Computed values

crystal, space group, method, remark, ZrTiAs–HfTiAs mixing energy (I4/mmm endmembers as reference) [meV atom⁻¹]
HfZr₃Ti₄As₄, Amm2, LDA, doubtful: it includes the strain energy of another functional's geometry, 0.807